Calculated properties

Within PET-OMAD-S (machine-learned potential), TaMoN2 [P3m1] is found to have a bulk elastic modulus of 252 GPa. Within PBEsol, GaN(11-20) (11.1 Å thick layer) is found to have a computed E_g of 1.80 eV. Experiment gives bulk GaN (P63mc) a band gap of 3.42 eV (direct). Within r²SCAN, RhCuAl4(100) [No. 97] (6.0 Å thick layer) (remark: doubtful) is found to have a density of electronic states g(E) within roughly 0.2 eV on either side of the Fermi level of 0.375 states/eV per atom. Al6As3Sb2P [No. 8] was studied in PBEsol, where its average distance from Sb to its 4 nearest neighbors equals 2.627 Å and its average distance from P to its 4 nearest neighbors equals 2.381 Å.